First-principles data

r²SCAN+rVV10 predicts that Sc2SeTe2 (R3m) (-2.4% biaxial strain in the (0001) plane) has an electron effective mass of 0.47 m_e. rev-vdW-DF2 gives GeClBr (C2/m) (at p = 4 GPa) an electron effective mass of 0.39 m_e.